Crystal & Space group & System & Functional & Result \\
\hline
HfW2TiO8 & Pm & at 8 gigapascals & r2SCAN & a-axis length 4.757 Å; b lattice parameter 2.911 Å; lattice parameter c 9.574 Å; mass density 9.043 g/cc; mean nearest-neighbour distance 1.958 Å; ⟨d_NN⟩ (W site, 6-fold coordination) 2.015 Å \\
Ti2Ta2NbVC6 & Amm2 & -1.5% uniaxial strain along [001] & r2SCAN & a-axis length 4.394 Å; b lattice parameter 4.408 Å; lattice parameter c 12.95 Å; mass density 8.921 g/cc; mean nearest-neighbour distance 2.119 Å; minimum first-shell coordination distance d_min of Ta 2.141 Å \\